crystal	system	theory	remark	result
bare Cu(111) surface	reaction HfCl4 → HfCl3* + Cl* at a full inhibitor layer of thiophene (bound by thiophene → C4H3S* + ½ H2; 4.7 per nm²), less one molecule per cell,, A = 1.48 nm², P = 10 Pa	transition-state theory on optB88-vdW//r²SCAN+rVV10	not checked against measurements; an unconfirmed saddle; the inhibitors move aside, over an unknown barrier; with estimated vibrations	Arrhenius activation energy of the reaction from the adsorbed state at 250 °C 0.14 eV; log10 of the forward rate constant from the adsorbed state (s⁻¹) at 250 °C 11.8; log10 of the backward rate constant (s⁻¹) at 250 °C 12.0; log10(r_fwd / s⁻¹) per site at 250 °C, reverse reaction neglected 2.5
amorphous HfO2 film surface with an areal OH density of 6.7/nm²	reaction O-H* + GaMe3 → O-GaMe2* + CH4 (GaMe3 = trimethylgallium) at a full inhibitor layer of (dimethylamino)trimethylsilane (bound by SiMe3(NMe2) + H* → SiC3H9* + C2H7N; 2.5 per nm²), less one molecule per cell,, A = 1.19 nm², P = 10 Pa	transition-state theory on r²SCAN+rVV10	not checked against measurements; one patch of a glass that a learned potential made; with estimated vibrations	250 °C desorption rate constant of the gaseous product, as log10(k/s⁻¹) 11.2; log10 γ (γ = reaction probability per collision) at 250 °C -0.1
bare W(110)	reaction Hf(MeCp)2Me(OMe) → Hf(MeCp)2(OMe)* + Me* (Hf(MeCp)2Me(OMe) = methoxo(methyl)bis(methylcyclopentadienyl)hafnium) at a full inhibitor layer of butanethiol (bound by BuSH → C4H9S* + ½ H2; 6.1 per nm²), less one molecule per cell,, 1.48 nm² cell, gas at 10 Pa	transition-state theory on r²SCAN+rVV10	not checked against measurements; from a constrained structure, not a true saddle; the reference layer relaxed to a lower form; with estimated vibrations	log10 of the first-order pre-exponential factor for reaction of the adsorbed species in s⁻¹ at 250 °C 9.7; log10 of the forward rate constant from the adsorbed state (s⁻¹) at 250 °C -46.0
SiOCH model surface of methylated a-SiO2 (2.8 Si-CH3/nm², 1.4 OH/nm²)	reaction O-H* + NiCp2 → O-Ni(C5H5)* + CpH (NiCp2 = bis(cyclopentadienyl)nickel) at a full inhibitor layer of (dimethylamino)trimethylsilane (bound by SiMe3(NMe2) + H* → SiC3H9* + C2H7N; 0.7 per nm²), 1.45 nm² surface unit cell	optB88-vdW//r²SCAN+rVV10	not checked against measurements; one patch of a glass that a learned potential made; the slab may have a lower form	saddle-point energy relative to the isolated reactants 0.46 eV; ΔE‡ (from the adsorbed state) 1.23 eV; ETS(inhibited) − ETS(uninhibited), each at its best site 0.43 eV; adsorbed-product state energy with respect to the isolated reactants -0.31 eV; overall energy change of reaction from isolated reactants to isolated products 0.62 eV
Ru(0001), with a quarter layer of O in hcp hollows (2×2)	reaction MoCl5 → MoCl4* + Cl* at a full inhibitor layer of aniline (bound by aniline → C6H6N* + ½ H2; 4.0 per nm²), 1.76 nm² cell, gas at 10 Pa	transition-state theory on optB88-vdW//r²SCAN+rVV10	not checked against measurements; each molecule is taken to wait as the bound ion; from a constrained structure, not a true saddle; the adsorbed precursor is ionized, so this holds only at about one per cell; the top may be a constrained point on the way into the layer; with estimated vibrations	Arrhenius activation energy of the reaction from the adsorbed state at 400 °C 0.81 eV; log10 of the forward rate constant from the adsorbed state (s⁻¹) at 400 °C 6.0; log10(r_fwd / s⁻¹) per site at 400 °C, reverse reaction neglected 3.6
TiN(100) (clean surface)	reaction Mo(CO)6 → Mo(CO)5* + CO* at a full inhibitor layer of methanesulfonic acid (bound by MeSO3H → CH3SO3* + ½ H2; 5.6 per nm²), less one molecule per cell,, 1.78 nm² surface unit cell	optB88-vdW//r²SCAN+rVV10	not checked against measurements; a surface atom is drawn up, over an unknown barrier; from a constrained structure, not a true saddle; its electronic state is in doubt	saddle-point energy relative to the isolated reactants 3.35 eV; ΔE‡ (from the adsorbed state) 4.34 eV; ETS(inhibited) − ETS(uninhibited), each at its best site 4.16 eV
bare amorphous Al2O3	reaction Ru(dmbd)(CO)3 → Ru(dmbd)(CO)2* + CO (Ru(dmbd)(CO)3 = tricarbonyl(2,3-dimethylbutadiene)ruthenium), 1.11 nm² cell, gas at 10 Pa	transition-state theory on optB88-vdW//r²SCAN+rVV10	r2SCAN+rVV10 missed its lab check on sticking probabilities; one patch of a glass that a learned potential made	log10 of the net rate per site in s⁻¹ at 150 °C, ignoring competing reactions -0.4; log10 of the net rate per site in s⁻¹ at 250 °C, ignoring competing reactions -0.7; log10 of the net rate per site in s⁻¹ at 350 °C, ignoring competing reactions -0.8; log10 of the net rate per site in s⁻¹ at 450 °C, ignoring competing reactions -1.0
TiC(100) (clean surface)	RuO4 adsorbed, 1.21 nm² surface unit cell	optB88-vdW//r²SCAN+rVV10	not checked against measurements; a structure isn't fully relaxed	adsorption energy of the intact molecule, negative when bound -4.13 eV